[DFT-r2SCAN] ScGa2Al6 (space group C2/m): resistivity times mean free path along worst axis = 12.0 ×10⁻¹⁶ Ω m²
[DFT-r2SCAN] Ca2Al3Si (space group R-3m): field gradient Vzz (Ca) = -0.82 ×10²¹ V/m², field gradient's asymmetry (Ca) = 0.00, quadrupole coupling size (Ca) = 0.807 MHz, highest NQR line (Ca) = 0.173 MHz, field gradient Vzz (Al) = 1.64 ×10²¹ V/m², field gradient's asymmetry (Al) = 0.49
[r2SCAN+U] Na2Fe3F8 (space group #12): nearest neighbours (Fe–F) = 2.03 Å, nearest neighbours (Na–F) = 2.23 Å
[DFT-r2SCAN] Mg2Pt9In (space group P4/mmm): absorption of a small sphere in water (400 to 700 nm) = 13 μm²/μm³, absorption of a small sphere in water (700 to 1350 nm) = 4.5 μm²/μm³
[DFT-r2SCAN] BaCa2Mg9 (space group R-3m): states at the Fermi level per eV per atom of its element (Ba 5d) = 1.15, states at the Fermi level per eV per atom of its element (Ca 3d) = 0.91
[r2SCAN+rVV10 shifted to the HSE06 gap] Bi2SbS4Cl (space group #12): calculated onset above band gap = 0.65 eV, onset of direct absorption at 10 per μm = 1.52 eV, direct absorption at 589 nm = 23 per μm, efficiency of an ideal solar cell 0.5 μm thick by direct absorption = 9.3 %
[DFT-r2SCAN] SrMgGa3 (space group #119): states at the Fermi level per eV per atom of its element (Sr 4d) = 0.30, states at the Fermi level per eV per atom of its element (Ga 4s) = 0.029, states at the Fermi level per eV per atom of its element (Ga 4p) = 0.26
[DFT-r2SCAN] Er5Ge3C (space group P63/mcm): absorption of a small sphere in water (400 to 700 nm) = 15 μm²/μm³, absorption of a small sphere in water (700 to 1350 nm) = 6.2 μm²/μm³
[DFT-r2SCAN] CrNi2Pt3 (space group Cmmm): plasma frequency = 2.82 eV, rms Fermi velocity = 2.05 ×10⁵ m/s, resistivity times mean free path = 14.9 ×10⁻¹⁶ Ω m², lowest plasma frequency = 2.12 eV, highest plasma frequency = 3.21 eV, resistivity times mean free path along best axis = 12.3 ×10⁻¹⁶ Ω m²
[DFT-HSE06] InWOF2 (space group #123): sizes of the largest moments within atomic spheres (W) = 1.33 μB
[DFT-r2SCAN] CeGdOs2P2O2 (space group #99): magnetisation = 0.57 T, spin polarisation at Fermi level = -66 %
[DFT-r2SCAN] CaMo2B6 (space group #71): permittivity at 633 nm (ε1) = -1.5, permittivity at 633 nm (ε2) = 15
[DFT-r2SCAN] LiPO3 (space group #14): bulk over shear modulus = 1.92, longitudinal sound speed = 4.98 km/s, transverse sound speed = 2.76 km/s, mean sound speed = 3.08 km/s, Debye temperature = 401 K, minimum lattice thermal conductivity = 1.1 W/(m K)
[DFT-r2SCAN] AmPN3 (space group C2221): states at Fermi level with spin-orbit coupling = 0.09 per eV per atom
[DFT-r2SCAN] La3RuIn3Ge2 (space group #189): states at the Fermi level per eV per atom of its element (Ge 4p) = 0.090
[r2SCAN + SOC] NaClO4·H2O (space group #15): r2SCAN gap with the coupling = 6.32 eV
[DFT-r2SCAN] PdPt2Sn4 (space group C2/m): volume = 21.6 Å³ per atom
[DFT-r2SCAN] Sr10(AsO4)6S (space group #147): nearest neighbours (As–O) = 1.69 Å, nearest neighbours (Sr–O) = 2.49 Å, nearest neighbours (Sr–S) = 3.09 Å
[r2SCAN shifted to the HSE06 gap] SrYON (space group #57): refractive index at 589 nm (along a) = 2.19, refractive index at 589 nm (along b) = 2.27, refractive index at 589 nm (along c) = 2.30
[DFT-r2SCAN] Sc2Rh5GaB2 (space group P4/mbm): interband ε2 (0.5 eV) = 41, interband ε2 (0.75 eV) = 44, interband ε2 (1 eV) = 27, interband ε2 (1.25 eV) = 24, interband ε2 (1.5 eV) = 23, interband ε2 (2 eV) = 19
[DFT-r2SCAN] WFe2Pt (space group #119): mean Bader basin volume (W) = 14.3 Å³, mean Bader basin volume (Fe) = 10.7 Å³, mean Bader basin volume (Pt) = 18.2 Å³
[DFT-r2SCAN] Sc2TaAg (space group #123): width of hyperbolic range = 0.00 eV, mean interband ε2 from 800 to 2500 nm = 35
[DFT-r2SCAN] Ca5Sn3 (space group #193): interband ε2 (0.5 eV) = 20, interband ε2 (0.75 eV) = 11, interband ε2 (1 eV) = 11, interband ε2 (1.25 eV) = 13, interband ε2 (1.5 eV) = 11, interband ε2 (2 eV) = 16
[DFT-r2SCAN] Ba2PbIrO6 (space group #12): energy of formation = -1.87 eV per atom
[DFT-r2SCAN] ScZrMnCo3 (space group R3m): permittivity at 633 nm (ε1) = -0.04, permittivity at 633 nm (ε2) = 28
[r2SCAN+U] CdFeNpO6 (space group #102): net moment = 0.00 μB per atom
[DFT-r2SCAN] Ca2Ni6P5 (space group I4/mmm): energy of formation = -0.82 eV per atom
[DFT-r2SCAN] YAu11In (space group #12): electrons per atom (filled shells, Y 4d) = 1.9, band centre from the Fermi level (filled shells, Y 4d) = -3.26 eV, electrons per atom (filled shells, Au 5d) = 9.7, band centre from the Fermi level (filled shells, Au 5d) = -4.52 eV, electrons per atom (filled shells, In 5s) = 1.3, band centre from the Fermi level (filled shells, In 5s) = -6.93 eV
[DFT-r2SCAN] RhZn2Ge (space group #194): mean Bader charge (Rh) = -0.93 e, mean Bader charge (Zn) = 0.37 e, mean Bader charge (Ge) = 0.18 e
[DFT-r2SCAN] Ca3ZnSi2 (space group #62): mean Bader basin volume (Ca) = 15.8 Å³, mean Bader basin volume (Zn) = 22.1 Å³, mean Bader basin volume (Si) = 40.1 Å³
[r2SCAN+rVV10] LiYI4 (space group #12): volume = 36.8 Å³ per atom
[DFT-r2SCAN] Mg6Zn6In (space group #71): energy of formation = -0.05 eV per atom